Calculated properties

Formula, Space group, Case, Theory, Remark, Ionisation energy [eV]
hexagonal Na3I2Br(11-20), P-6m2, 4.3 Å thick, r²SCAN+D4, -, 6.83
wurtzite AlP, P63mc, "(10-10) surface, 16.7 Å film", rSCAN, -, 6.01
GaAlN2, Pmc21, "(010) surface, 5.5 Å film", PBEsol, -, 5.78
Zn2SeTe, R3m, "(11-20) surface, 4.1 Å film", PBEsol, -, 5.58
monoclinic ordered GeSe0.5Te0.5, P2_1/m, "free-standing 2D crystal, 2 layers thick", LDA, "doubtful: the cells may differ in a second way, such as a distortion that only some of them made, so their differences needn't come from the stated change", 4.41
InI, -, sheet, PBEsol, -, 4.94
monoclinic tin platinum sulfide SnPtS4, P2/m, "free-standing 2D crystal, 2 layers thick", rev-vdW-DF2, -, 6.32
trigonal SnSi2Ge3(11-20), P3m1, "d_slab = 6.2 Å, hydrogen termination", PBE, -, 4.73